DFT results

When surface-bound SiI<sub>2</sub> on silicon-terminated C54-TiSi<sub>2</sub>(111) is calculated with rev-vdW-DF2 (remark: some starts fell apart, so it may be short-lived), the shortest Si-Ti distance (adsorbate Si, surface Ti) is 2.49 Å, the shortest adsorbate-surface Si-Si bond length is 2.53 Å and the maximum I–Si bond distance in the adsorbate is 2.54 Å.